Calculated properties

According to r²SCAN, yttrium magnesium antimonide (Y$_2$Mg$_3$Sb$_4$) (P-3m1) has a mass density of 4.63 g cm⁻³, a decomposition energy (negative if stable) of 51 meV atom⁻¹ and a cohesive energy of 3.48 eV/atom. According to r²SCAN, zinc tantalum oxide (ZnTa$_2$O$_6$) (P2$_1$/c) (no spin) has a bulk modulus B of 179 GPa.